Computed values

[SevenNet-l3i5 (machine-learned potential)] Ru₂CuAl₃ [P4/mmm, No. 123]: frequency of the lowest Γ-point optical mode (negative values denote imaginary frequencies) = 89.90 cm⁻¹
[DFT (PBEsol)] La2LuScO6 [P21/c]: frequency of the lowest Γ-point optical mode (negative values denote imaginary frequencies) = 79.27 cm⁻¹, orientationally averaged electronic relative permittivity ε_r,∞ = 4.932, long-wavelength refractive index n_∞ averaged over polarisation directions = 2.221
[DFT (r2SCAN)] PdPbF6 [R-3], +2% biaxial strain in the (0001) plane, other dimensions held: frequency of the lowest Γ-point optical mode (negative values denote imaginary frequencies) = 88.92 cm⁻¹, orientationally averaged electronic relative permittivity ε_r,∞ = 3.485, long-wavelength refractive index n_∞ averaged over polarisation directions = 1.867
[DFT (PBEsol)] SrGe₂Br₅Cl [Cm, No. 8]: frequency of the lowest Γ-point optical mode (negative values denote imaginary frequencies) = -58.99 cm⁻¹, orientationally averaged electronic relative permittivity ε_r,∞ = 4.282, long-wavelength refractive index n_∞ averaged over polarisation directions = 2.069